First-principles data

PBEsol run on 4H-SiC (P63mc), Ir on Si's site, 4H polytype, hexagonal (h) Si site, charge +1 (remark: from a small supercell, whose images affect the defect strongly; the force constants are rough) finished: on-site force constant of Ir (softest direction) = 22.6 eV/Å², on-site force constant of Ir (intermediate direction) = 22.6 eV/Å², on-site force constant of Ir (stiffest direction) = 23.1 eV/Å²